1. GaSr₂Ba (P4/mmm): r²SCAN barium 5p occupation number per atom 6.0, Ba 5p-band center vs. E_F (occupied states) -14.62 eV, gallium 4s occupation number per atom 1.7, Ga 4s-band center vs. E_F (occupied states) -5.66 eV, gallium 4p occupation number per atom 3.0, Ga 4p-band center vs. E_F (occupied states) -1.05 eV
2. SrB₂H₆ (R3m): r2SCAN+rVV10 DOS effective mass m_d* of the conduction band 8.2 m_0, effective DOS N_c (T = 300 K) 5.9e+20 cm⁻³, energy offset of the second conduction band from the first 0.83 eV, hole effective mass 2.1 m_0, density of states effective mass of holes 13 m_0, valence band effective density of states N_v at 300 K 1.2e+21 cm⁻³
3. SnIn₇Ba₂ (P4̄m2): r²SCAN ratio of absorption cross-section to particle volume for a small sphere suspended in water at wavelengths of 400 to 700 nm 13 μm²/μm³, ratio of absorption cross-section to particle volume for a small sphere suspended in water at wavelengths of 700 to 1350 nm 4.5 μm²/μm³
4. CuCaP₄O₁₂ (C2/c): r²SCAN DOS effective mass m_d* of the conduction band 20 m_0, effective DOS N_c (T = 300 K) 2.3e+21 cm⁻³, energy of the next same-spin conduction band above the lowest conduction band 3.81 eV, density of states effective mass of holes 19 m_0, valence band effective density of states N_v at 300 K 2.2e+21 cm⁻³, valence-band separation E_v1 − E_v2 within the VBM spin channel 0.62 eV
5. TaBiSr₂O₆ (C2/m): r²SCAN single-crystal elastic constant C46 -14.1 GPa
6. ZnSc₃O (P6₃/m): r²SCAN Zn NQCC (absolute value) 0.844 MHz, position of the highest-frequency peak in the zinc NQR spectrum 0.253 MHz, V_zz(O) -2.92 ×10²¹ V/m², asymmetry parameter η of the O EFG tensor 0.00, O NQCC (absolute value) 1.81 MHz, position of the highest-frequency peak in the oxygen NQR spectrum 0.542 MHz
7. Pt₆ScU (P4/mmm): r²SCAN (ρλ)_max (worst transport axis) 29.7 ×10⁻¹⁶ Ω m²
8. OsYBa₂O₆ (Fm3̄m): r²SCAN bulk elastic modulus 153 GPa